Simulation summary

Formula  Space group  System  Method  Long-lived local moment along one axis from paramagnetic DMFT on the frontier bands [μ_B]
RhNa2O3  C2/m  bands: r2scan, kelvin: 600  r²SCAN+DMFT on the frontier bands at 600 K, paramagnetic  1